Task: estimate the ωB97X-D3(BJ) result for the homogeneous gas reaction in which CrO2Cl2 and SiH(CH3)3 swap ligands to yield CrH(O)2Cl and SiCl(CH3)3 (remark: a species has a lower, rearranged form).
Answer: entropy of reaction at 298 K and 1 bar 10.2 J/(mol K) and zero-point vibrational energy contribution to the heat of reaction -2.5 kJ/mol

Q: What does ωB97X-D3(BJ) give for the gas-phase addition Mo((CH3)3CN)2Cl2 + SiH4 → Mo((CH3)3CNH)((CH3)3CN)(SiH3)Cl2?
A: The entropy of reaction at 298 K and 1 bar is -152.3 J/(mol K) and the zero-point vibrational energy contribution to the heat of reaction is 17.6 kJ/mol.

Q: What does ωB97X-D3(BJ) give for the protonolysis reaction RuCl2(CO)3(g) + HI(g) → RuClI(CO)3(g) + HCl(g)?
A: The entropy of reaction at 298 K and 1 bar is 1.3 J/(mol K) and the zero-point vibrational energy contribution to the heat of reaction is 2.0 kJ/mol.

Q: What does ωB97X-D3(BJ) give for the gas-phase reaction MoCp2 + Si(OH)(NH2)3 → MoH(OSi(NH2)3)Cp2 (second reactant: a molecular model of a silanol on nitride; surface modeled: silicon nitride)?
A: The entropy of reaction at 298 K and 1 bar is -209.3 J/(mol K) and the zero-point vibrational energy contribution to the heat of reaction is 7.9 kJ/mol.

Task: estimate the PBE0-D3(BJ) result for the gas-phase reaction ZrH4 + NH3 → ZrH3(NH2) + H2 (remark: not checked against measurements).
Answer: reaction entropy at 298 K and 1 bar 2 J/(mol K)

Task: estimate the ωB97X-D3(BJ) result for the gas-phase abstraction Cu(P(CH3)3)(acac) + NH2 → Cu(CH3C(O)CHC(CH2)O)(P(CH3)3) + NH3 (acac: acetylacetonate).
Answer: entropy of reaction at 298 K and 1 bar 0.0 J/(mol K) and zero-point vibrational energy contribution to the heat of reaction 4.8 kJ/mol

Q: What does ωB97X-D3(BJ) give for the gas-phase protolysis Ta((CH3)3CN)(N(CH3)2)3 + (CH3)2NNH2 → Ta(CH3N(CH3)NH)((CH3)3CN)(N(CH3)2)2 + HN(CH3)2?
A: The entropy of reaction at 298 K and 1 bar is -19.6 J/(mol K) and the zero-point vibrational energy contribution to the heat of reaction is 2.2 kJ/mol.

Task: estimate the ωB97X-D3(BJ) result for the gas-phase protolysis NbBr5 + (CH3)3CNH2 → Nb((CH3)3CNH)Br4 + HBr.
Answer: entropy of reaction at 298 K and 1 bar -15.9 J/(mol K) and zero-point vibrational energy contribution to the heat of reaction -13.5 kJ/mol

Q: What does ωB97X-D3(BJ) give for the gas-phase oxidative addition CuCp + CH3OH → CuH(CH3O)Cp (remark: a species has a lower, rearranged form)?
A: The entropy of reaction at 298 K and 1 bar is -143.1 J/(mol K) and the zero-point vibrational energy contribution to the heat of reaction is -4.8 kJ/mol.

Task: estimate the ωB97X-D3(BJ) result for the gas-phase oxidative addition RhCp(CO) + HF → RhHCpF(CO).
Answer: entropy of reaction at 298 K and 1 bar -145.1 J/(mol K) and zero-point vibrational energy contribution to the heat of reaction 7.9 kJ/mol

Task: estimate the ωB97X-D3(BJ) result for the gas-phase protolysis TiCl2F2 + HF → TiClF3 + HCl.
Answer: entropy of reaction at 298 K and 1 bar -1.6 J/(mol K) and zero-point vibrational energy contribution to the heat of reaction -4.1 kJ/mol

Q: What does ωB97X-D3(BJ) give for gas-phase abstraction from GeH4 by atomic bromine to form GeH3 and HBr?
A: The entropy of reaction at 298 K and 1 bar is 36.1 J/(mol K) and the zero-point vibrational energy contribution to the heat of reaction is -9.3 kJ/mol.

Q: What does ωB97X-D3(BJ) give for the homogeneous gas reaction in which TiH2Cl2 and AlH3 swap ligands to yield TiH3Cl and AlH2Cl?
A: The entropy of reaction at 298 K and 1 bar is 8.3 J/(mol K) and the zero-point vibrational energy contribution to the heat of reaction is -0.1 kJ/mol.

Q: What does ωB97X-D3(BJ) give for the gas-phase reaction HfCp2Cl2 + SiH3NHSiH3 → Hf(N(SiH3)2)CpCl2 + CpH (second reactant: a molecular model of an imide bridge; surface modeled: silicon nitride)?
A: The entropy of reaction at 298 K and 1 bar is 5.0 J/(mol K).

Q: What does ωB97X-D3(BJ) give for the gas-phase protolysis Cu(dmap)2 + H2O2 → Cu(dmap)(OOH) + Hdmap (Hdmap: 1-dimethylamino-2-propanol, dmap: 1-dimethylamino-2-propoxide)?
A: The entropy of reaction at 298 K and 1 bar is 48.8 J/(mol K) and the zero-point vibrational energy contribution to the heat of reaction is -0.1 kJ/mol.

Q: What does ωB97X-D3(BJ) give for the protonolysis reaction MoBr4(g) + HCl(g) → MoBr3Cl(g) + HBr(g)?
A: The entropy of reaction at 298 K and 1 bar is 15.5 J/(mol K) and the zero-point vibrational energy contribution to the heat of reaction is -0.7 kJ/mol.

Q: What does ωB97X-D3(BJ) give for the gas-phase metathesis CpNi(C₃H₅) + SiCl4 → CpNiCl + SiCl3CH2CHCH2?
A: The entropy of reaction at 298 K and 1 bar is 45.7 J/(mol K) and the zero-point vibrational energy contribution to the heat of reaction is -2.0 kJ/mol.

Q: What does ωB97X-D3(BJ) give for the gas-phase silylation Ti(CH3)2Cp2 + SiH4 → Ti(SiH3)(CH3)Cp2 + CH4?
A: The entropy of reaction at 298 K and 1 bar is -4.9 J/(mol K) and the zero-point vibrational energy contribution to the heat of reaction is 7.8 kJ/mol.

Task: estimate the ωB97X-D3(BJ) result for the homogeneous gas reaction in which VCl4 and SiH(CH3)3 swap ligands to yield VHCl3 and SiCl(CH3)3.
Answer: entropy of reaction at 298 K and 1 bar 27.5 J/(mol K) and zero-point vibrational energy contribution to the heat of reaction -4.2 kJ/mol